Simulation summary

compound	space group	theory	bulk modulus B [GPa]
intermetallic KCd4Bi3	P4/mmm	r2SCAN	24